## (0001) β-Si3N4 surface, film thickness 4.4 Å
PBE results
E_vac − E_CBM: 4.59 eV
expt.: Si3N4 (amorphous): electron affinity = 2.1 eV

## HfTiO4 in I41/amd
PBE results
low-frequency dielectric constant: 28.3
expt.: HfTiO4 (Pbcn): static permittivity = 33.3 (ceramic, quenched (high) form)